DFT results

Crystal  Symmetry  Case  Theory  Remark  Result
Mo2C  Pbcn  dissolved Pt, rich limits set by the pure elements or spontaneous vacancies, ignoring other compounds  r2SCAN meta-GGA  not checked against measurements; a lower, disordered structure isn't counted; this route is in doubt  Mo-rich equilibrium activation enthalpy of interstitial diffusion, with its most stable site as the zero of energy 4.80 eV; C-rich equilibrium activation enthalpy of interstitial diffusion, with its most stable site as the zero of energy 5.06 eV
B2 Zr1  P6/mmm  antimony impurity atoms dissolved, element-rich limits at μ_i = μ_i(pure element) or where a vacancy formation energy reaches zero, other compounds neglected  RPBE on r2SCAN geometries  not checked against measurements; may not be converged with the cell's size; this route is in doubt  Zr-rich equilibrium activation enthalpy of interstitial diffusion, with its most stable site as the zero of energy 9.56 eV; B-rich equilibrium activation enthalpy of interstitial diffusion, with its most stable site as the zero of energy 11.27 eV
Si2 Zr1  Cmcm  titanium impurity atoms dissolved, element-rich limits at μ_i = μ_i(pure element) or where a vacancy formation energy reaches zero, other compounds neglected  RPBE on r2SCAN geometries  not checked against measurements  Zr-rich equilibrium activation enthalpy of interstitial diffusion, with its most stable site as the zero of energy 3.66 eV; Si-rich equilibrium activation enthalpy of interstitial diffusion, with its most stable site as the zero of energy 4.78 eV
N5 Ta4  I4/m  gold impurity atoms dissolved, element-rich limits at μ_i = μ_i(pure element) or where a vacancy formation energy reaches zero, other compounds neglected  r2SCAN meta-GGA  not checked against measurements; a lower, disordered structure isn't counted; this route is in doubt  Ta-rich equilibrium activation enthalpy of interstitial diffusion, with its most stable site as the zero of energy 7.17 eV; N-rich equilibrium activation enthalpy of interstitial diffusion, with its most stable site as the zero of energy 6.04 eV